HISS run on monoclinic hafnium(IV) oxide in P21/c, No. 14, interstitial nitrogen, total magnetic moment 1 μB for q = 0 and 0 μB for q = -1 (remark: the host also self-traps holes; such values missed their lab check) finished: vertical emission energy if radiative (hole capture at charge -1) = 1.48 eV, vertical photoionization energy (hole release from charge 0) = 5.12 eV